DFT results

ScV4Al8 (I4/mmm, tetragonal), zinc substituting for aluminum (10-fold site), sublattice concentration 1/16 by r²SCAN → unit-cell parameter a 8.964 Å, length of lattice vector c 5.195 Å, average distance from the dopant site to its 10 nearest neighbors 2.735 Å, volumetric strain based on volume per atom -0.150 %
Cu3InO6 (Cmmm, orthorhombic), cadmium substituting for copper (4-fold site), sublattice concentration 1/9 by r²SCAN → unit-cell parameter a 7.006 Å, unit-cell edge length b 9.772 Å, length of lattice vector c 3.129 Å, average distance from the dopant site to its 4 nearest neighbors 2.016 Å, volumetric strain based on volume per atom 2.939 %
vanadium mononitride (VN) (I41md, tetragonal) by r²SCAN → unit-cell parameter a 2.672 Å, length of lattice vector c 9.496 Å